Simulation summary

Q: What does DFT-r2SCAN give for the (1 1 1) surface of cubic Al7Cu24Te (Pm-3m)?
A: The surface energy γ is 1.26 J/m2.

Q: What does DFT-r2SCAN give for the (0 0 1) surface of tetragonal AlPbRh2 (P4/mmm)?
A: The surface energy γ is 0.21 J/m2.

Q: What does r2SCAN+rVV10 give for the (1 0 0) surface of orthorhombic In2Rb2SeTe3 (Fmm2) (remark: may be polar)?
A: The surface energy γ is 0.76 J/m2.

Q: What does DFT-r2SCAN give for the (1 0 1) surface of tetragonal GdLiN4Si2 (I-4) (remark: may be polar)?
A: The surface energy γ is 1.76 J/m2.

Task: estimate the DFT-r2SCAN result for the (01-15) surface of rhombohedral CoFe6Ge (R-3m).
Answer: surface energy γ 2.27 J/m2

Task: estimate the DFT-r2SCAN result for the (0 0 1) surface of triclinic Li2Mo3Se4 (P1).
Answer: surface energy γ 0.40 J/m2

Q: What does DFT-r2SCAN give for the (0001) surface of Ni6As7 (P-6m2) (no spin)?
A: The surface energy γ is 0.51 J/m2.

Task: estimate the DFT-r2SCAN result for the (10-12) surface of hexagonal RhScTe (P63mc).
Answer: surface energy γ 0.92 J/m2